NiAs-type MoN, biaxially strained by +0.75% in the (0001) plane
functional: PBEsol
DOS within ~0.2 eV of EF: 0.458 states/eV per atom
mean magnitude of the group velocity on the Fermi surface: 7.012 10⁵ m/s
strain energy: 2.220 meV/atom
mean biaxial stress (tension positive): 5.019 GPa

CoPd2NiGe4 [Pm], -1% biaxial strain in the (001) plane
functional: PBE
DOS within ~0.2 eV of EF: 0.329 states/eV per atom
strain energy: 2.004 meV/atom
mean biaxial stress (tension positive): -2.088 GPa

CsCl-type MgAu, at a pressure of 10 GPa
functional: r2SCAN+D3(BJ)
DOS within ~0.2 eV of EF: 0.250 states/eV per atom
mean magnitude of the group velocity on the Fermi surface: 14.27 10⁵ m/s

tetragonal La3Ni2B2N3 [I4/mmm]
functional: r2SCAN
DOS within ~0.2 eV of EF: 0.351 states/eV per atom